According to DFT-PBE, monoclinic ordered Mg₀.₅Zn₀.₅SiN₂ (space group P2₁) (-4.5% [001] uniaxial strain, lateral dimensions fixed) has an effective mass of electrons of 0.36 m0.